* 2×1-reconstructed Si(100) with both atoms of each dimer terminated by one H apiece, reaction RuO4 → RuO3* + O* (with further changes of bonds, opening one of the surface's Si-Si bonds, with one of its O inserted into a bond of the surface), supercell area of 1.18 nm²: r²SCAN+rVV10 (remark: other bonds change too; the path was followed in a higher electronic state) length of the new Ru-Si bond in the product 2.41 Å, length of the new O-Si bond in the product 1.62 Å